Calculated properties

Calculations on an O atom (neighbours Ga at 1.88 Å (which has 4 O), Ga at 1.95 Å (4 O), Ga at 2.02 Å (4 O); 1.68 Å from the defect) at an O vacancy (charge +2; the missing O was bonded to 1 In and 2 Ga; nearest metals Ga at 1.9 Å, Ga at 2.0 Å, In at 2.4 Å, Ga at 3.3 Å and Ga at 3.5 Å) in InGaZnO4 (amorphous, low density, 4.75 g/cm³) with LAK with a full core hole on r2SCAN geometries (remark: such values missed their lab check; a learned potential made the glass) yield an E_onset(with defect) − E_onset(without defect) for the same atom's O K-edge absorption of 0.14 eV and a centre-of-gravity shift of the O K-edge absorption spectrum with respect to the same atom in the defect-free cell of -0.17 eV.